Simulation summary

O on N's site with added H near the interface of Al2O3 on Al0.25Ga0.75N(0001), 3.6 Å into the Al0.25Ga0.75N from its (0001) gallium-face interface with Al2O3 (interface 1) / r²SCAN (remark: one site in one model; a metastable level in HSE06; the passivant doesn't stay bonded at the defect; the same calculation in HSE06 missed its lab check) / +2/+1 CTL relative to the Al0.25Ga0.75N VBM: 2.74 eV / +1/0 CTL relative to the Al0.25Ga0.75N VBM: 0.61 eV
N vacancy plus H close to the interface between Si3N4 and a polar face of Al0.25Ga0.75N, 1.4 Å from interface 1 on the Al0.25Ga0.75N side, metal-face Al0.25Ga0.75N(0001) in contact with Si3N4 / TASK (remark: one site in one model; one charge is only metastable; the same calculation in HSE06 missed its lab check) / 0/-1 CTL relative to the Al0.25Ga0.75N VBM: 3.83 eV / -1/-2 CTL relative to the Al0.25Ga0.75N VBM: 4.11 eV
near-interface V_O, SiO2 on the polar faces of Al0.25Ga0.75N, Al0.25Ga0.75N(0001) metal face/a-SiO2 interface 1, 1.0 Å into the SiO2, mixed site with 1 Al and 1 Si bonds / r²SCAN (remark: one site in one model; a metastable level in HSE06; the same calculation in HSE06 missed its lab check) / +1/0 CTL relative to the Al0.25Ga0.75N VBM: 1.37 eV